{"compound": "monoclinic HfO2(010) between W(110) electrodes with 5.6 more O per nm²", "system": "O atom (bonded to 1 Hf at 2.01 Å and 2 W at 2.02 to 2.09 Å; 2.6 Å from the defect's centre; 1.6 Å into the monoclinic HfO2(010) from the electrode's outer plane) at interstitial N (1.7 Å into the monoclinic HfO2(010) from the electrode's outer plane) in a stack", "method": "LAK ΔSCF on r2SCAN geometries", "remark": "atoms' shifts narrowly missed their lab check; one small model of the interface; atoms move off their sites", "ΔBE (O 1s, same atom, with defect minus without) [eV]": -0.61}
{"compound": "amorphous oxide with a metal composition of In:Ga:Zn = 3:2:1", "system": "O atom (of a hydroxyl; neighbours Ga at 2.15 Å (which has 6 O), In at 2.26 Å (5 O), In at 2.40 Å (5 O); H at 0.998 Å; 1.0 Å from the defect) at interstitial H (charge -1; as a hydroxyl; nearest metals Ga at 2.4 Å, Zn at 2.6 Å, In at 2.7 Å, Ga at 2.8 Å and In at 2.9 Å)", "method": "LAK ΔSCF on r2SCAN geometries", "remark": "a learned potential made the glass; it may ionize in a larger cell; metals trap two of the electrons, and in HSE06 such forms are almost never as stable as charge +1; without the cell's charged background, about 0.2 eV higher per unit of positive charge", "O 1s XPS binding energy shift vs. the mean over O atoms in the defect-free film [eV]": 1.10}
{"compound": "amorphous oxide with a metal composition of In:Ga:Zn = 3:1:2", "system": "O atom (neighbours Ga at 1.95 Å (which has 5 O), In at 2.05 Å (5 O), In at 2.15 Å (6 O), In at 2.35 Å (4 O); 2.9 Å from the defect) at an O vacancy (charge 0; the missing O was bonded to 3 In and 1 Zn; nearest metals Zn at 1.6 Å, In at 1.9 Å, In at 2.5 Å, In at 2.9 Å and In at 3.1 Å)", "method": "r2SCAN ΔSCF", "remark": "not checked against measurements; a learned potential made the glass; it may ionize in a larger cell", "O 1s XPS binding energy shift vs. the mean over O atoms in the defect-free film [eV]": 0.02}
{"compound": "bare RuAl(110)", "system": "O atom (bonded to H and C) of intact adsorbed hexafluoroacetylacetone (enol), coverage 1.00 per nm²", "method": "PBEsol ΔSCF on r2SCAN+rVV10 geometries", "remark": "not checked against measurements", "core-level O 1s binding-energy shift (relative to O bonded to H and C in gaseous Hhfac, after adding the adsorbate-free surface's work function) [eV]": -2.83}